r²SCAN predicts that Ir6Te3S in R3, rhombohedral (remark: doubtful: the cell and its end members may not have kept one structure) has an enthalpy of mixing ΔH_mix from the R32 end members Ir3Te2 and Ir3S2 of 27.71 meV atom⁻¹.

r²SCAN gives Ir6TeS3 in R3 (remark: doubtful: the cell and its end members may not have kept one structure) an enthalpy of mixing ΔH_mix from the R32 end members Ir3Te2 and Ir3S2 of 28.07 meV atom⁻¹.